First-principles data

BaPdGa [P213, #198], (001) face, d_slab = 10.2 Å by DFT-LDA -> work function Φ 2.47 eV
Ru3CuAl6 [Amm2], (010) surface, 8.7 Å film by DFT-LDA -> work function Φ 4.86 eV
BaCaZn2Sn2 [P-3m1], (11-20) surface, 4.7 Å film by optPBE-vdW -> work function Φ 3.43 eV
Fe3Sn, (10-10)-oriented slab, approximately 9 Å thick, with Ge on the outermost Sn sites by GGA-PBEsol -> work function Φ 4.73 eV
Au3Cu2, (001) film, about 13 Å thick ({111} on the underlying tetragonal axes), with Ag for the outermost Au by DFT-LDA -> work function Φ 4.57 eV
ZrPtGe [P63mc, #186], (11-20) face, d_slab = 4.3 Å by HSE06 hybrid DFT -> work function Φ 4.47 eV
orthorhombic WP, (010) face, d_slab = 6.5 Å by r2SCAN meta-GGA -> work function Φ 4.61 eV
Mg2Pd3Zn4 [C2/m], (010) surface, 3.9 Å film by optB88-vdW -> work function Φ 3.01 eV
RuCo3 [P-6m2], (11-20) surface, 7.7 Å film by optPBE-vdW -> work function Φ 4.65 eV
SrIn5 [P6/mmm, #191], (10-10) face, d_slab = 17.9 Å by DFT-LDA -> work function Φ 4.02 eV
MnFe2Pt8 [C2/m], (001) surface, 11.8 Å film by GGA-PBEsol -> work function Φ 4.93 eV
V2Rh3 [Immm, #71], (010) face, d_slab = 3.6 Å by HSE06 hybrid DFT (remark: doubtful) -> work function Φ 4.36 eV
Ag8Sb [I4/mmm, #139], (100) face, d_slab = 17.4 Å by DFT-LDA -> work function Φ 4.32 eV
Ta4CN3 [P-6m2, #187], (11-20) face, d_slab = 7.4 Å by GGA-PBEsol -> work function Φ 4.48 eV
IrPtGe2 [P21/m, #11], (010) face, d_slab = 5.5 Å by v2-sregTM -> work function Φ 4.76 eV
VRh3 [Pm-3m], (111) surface, 4.3 Å film by DFT-LDA -> work function Φ 5.11 eV
BaAuGa2, (001)-oriented slab, film thickness ~14 Å, plane indexed on the ordered lattice, Al replacing the outermost Ga atoms by GGA-PBEsol -> work function Φ 3.57 eV
ordered Ga0.6Al0.4P0.4Sb0.6 [Cm, #8], (010) face, d_slab = 6.2 Å by GGA-PBEsol -> work function Φ 4.99 eV
CaPd2Sb [Pnma], (100) surface, 11.3 Å film by HISS -> work function Φ 4.33 eV
IrSn4, (100)-oriented slab, approximately 13 Å thick, with Ga on the outermost Sn sites by GGA-PBEsol -> work function Φ 4.16 eV
Sr2Pt2In [C2/c, #15], (010) face, d_slab = 5.9 Å by r2SCAN+SOC -> work function Φ 2.93 eV
EuAu2Ge2 [I4/mmm, #139], (100) face, d_slab = 6.6 Å by r2SCAN meta-GGA -> work function Φ 4.22 eV
Li2NbF6 [P-31m, #162], (10-10) face, d_slab = 12.8 Å by GGA-PBEsol -> work function Φ 2.85 eV
Sc2ZrO [P63/mmc, #194], (10-10) face, d_slab = 10.9 Å by HSE06 hybrid DFT -> work function Φ 2.75 eV